formula & symmetry & case & theory & result \\
\hline
La-Ti-Ga compound LaTi₂Ga₄ & - & (100) film, film thickness ~14 Å, plane indexed on the ordered lattice, Al replacing the outermost Ga atoms & HISS & density of states within about 0.2 eV of the Fermi energy 0.719 states/eV per atom \\
Ni5Cu4 & I4/mmm & (001) surface, 5.2 Å film & r2SCAN & density of states within about 0.2 eV of the Fermi energy 0.900 states/eV per atom; spin polarization near the Fermi level -69.32 %; largest atomic spin magnetic moment 0.781 μB \\
Zr-Pd-Ag compound ZrPdAg & P6₃/mmc & (11-20) surface plane, 9.4 Å thick & SCAN+rVV10 & density of states within about 0.2 eV of the Fermi energy 0.843 states/eV per atom \\
titanium gallium germanide (Ti₂GaGe₃) & - & (010) film, film thickness ~11 Å, plane indexed on the ordered lattice, Nb replacing the outermost Ti atoms & PBEsol & density of states within about 0.2 eV of the Fermi energy 0.537 states/eV per atom \\